Simulation summary

Calculations on β1-Mg₃Nd with PBEsol+SOC yield a total magnetic moment per atom of 0.89 μB per atom. Calculations on TiVS2Te2 (space group P-6m2) (on the lattice of TiMoS2Te2) with r²SCAN+rVV10 yield a total magnetic moment per atom of 0.21 μB per atom. With PBEsol, we obtain for Co4Hf3Ga (space group Im-3m) a total magnetic moment per atom of 0.21 μB per atom. Calculations on rhombohedral Nb₂Mn₃Si (space group R3̄m) with LDA yield a total magnetic moment per atom of 0.41 μB per atom. With LDA, we obtain for tetragonal FeIr₃ (space group P4/mmm) (+2.4% (110) biaxial strain) a total magnetic moment per atom of 0.00 μB per atom. Calculations on trigonal BaCoSiO₆ (space group P312) (at the lattice parameters of BaIrSiO₆) with HSE06 yield a total magnetic moment per atom of 0.33 μB per atom. With r²SCAN+rVV10, we obtain for TiNb2Mn3 (space group P4/mmm) (+1% uniaxial strain along [100], other dimensions held) a total magnetic moment per atom of 0.09 μB per atom. With v2-sregTM, we obtain for cubic Ba₂RuZnO₆ (space group Fm3̄m) (remark: not the ground state) a total magnetic moment per atom of 0.20 μB per atom.